N3Y2Zr (space group P-3m1) was studied in BLYP, where its mean atomic volume equals 14.1 A^3/atom.

chalcopyrite-type CuN2P (+1.6% uniaxial strain parallel to [001]) was studied in TM, where its calculated band gap equals 1.87 eV.

potassium hexafluorobismuthate (space group P312) was studied in PET-MAD-S 1.6 (machine-learned potential), where its K0 equals 12 GPa.

MgRhSc (space group I4mm) was studied in DFT-PBEsol, where its Voigt–Reuss–Hill shear modulus equals 39.89 GPa, its Young's modulus (Voigt–Reuss–Hill average) equals 102.1 GPa, its C11 equals 147.6 GPa, its C12 equals 61.37 GPa, its C13 equals 62.46 GPa and its C33 equals 74.54 GPa.

AgCdMg2Sn4Sr2 (space group C222) was studied in DFT-HSE06, where its K0 equals 45 GPa.

K2CdSnS4 (space group C2) was studied in DFT-HSE06, where its mean atomic volume equals 29.3 A^3/atom.

Within PET-OMat-S+D3(BJ) (machine-learned potential), Bi4Cl4OSSe2 (space group Cm) (+1.5% uniaxial strain parallel to [001]) (remark: doubtful: it relaxed to a cell whose proportions differ from the given one's by over 8%) is found to have a lowest zone-center optical phonon frequency (negative if imaginary) of 14.73 cm⁻¹.

Cu2ZnGeTe4 (space group I-42m) (+1.5% uniaxial strain along [100]) was studied in DFT-PBEsol, where its lowest zone-center optical phonon frequency (negative if imaginary) equals 51.29 cm⁻¹.

Al5As2In3P6 (space group R3m) was studied in PET-MAD-S 1.6 (machine-learned potential), where its K0 equals 71 GPa.

Within DFT-HSE06, As3Mg2PSi2 (space group C2) is found to have a calculated band gap of 1.86 eV.

HgK2Se (space group Fm-3m) was studied in PET-MAD-S 1.6 (machine-learned potential) (remark: without LO-TO splitting), where its highest optical phonon frequency at Γ equals 122 cm⁻¹.

FeGa6Ru (space group Pmn21) was studied in DFT (LDA) (remark: doubtful: it includes the strain energy of another functional's geometry), where its formation energy equals -0.35 eV per atom.

rutile stannic oxide (space group P42/mnm) (+3.6% uniaxial strain parallel to [001]) was studied in GW (G0W0@r2SCAN), where its calculated band gap equals 2.61 eV. Experimentally, SnO2 (P42/mnm) has a band gap of 3.6 eV (n-type).

AlBi2CrO6 (space group R3) was studied in DFT-r2SCAN, where its hole eff. mass (directional harmonic avg.) equals 1.920 m_e and its max. atomic spin moment ms equals 2.532 μ_B.

Within DFT-PBEsol, V5FeRu2 (space group Cmmm) is found to have a formation energy of -0.26 eV per atom.

Within DFT-PBEsol, CaSrSb (space group I4/mmm) is found to have a mean atomic volume of 33.3 A^3/atom.